{"formula": "NiMo3", "sg": "R-3m", "xc": "PBE", "ΔEf [eV/atom]": 0.21}